Simulation summary

Formula & Space group & Case & Method & Remark & Result & observed \\
\hline
NbSe$_{2}$H & R3m, #160 & - & SOGGA & doubtful: it includes the strain energy of another functional's geometry & formation energy -0.84 eV per atom & - \\
rhombohedral ScCuO$_{2}$ & - & - & HSE06 & - & lattice constant a 3.229 Å; lattice constant c 17.11 Å; density 4.532 g/cm³; mean distance to the nearest neighbour 1.908 Å; mean distance from Cu to its 2 nearest neighbours 1.837 Å & a = 3.22, c = 17.099 Å (delafossite) \\
PdAg & Pmma, #51 & - & PET-OMAD-S (machine-learned potential) & - & formation energy -0.01 eV per atom & - \\
LaZrCo$_{2}$Si$_{2}$ & P-3m1, #164 & -1% isotropic strain within the (0001) plane & OFR2 & - & calculated band gap 0.00 eV & - \\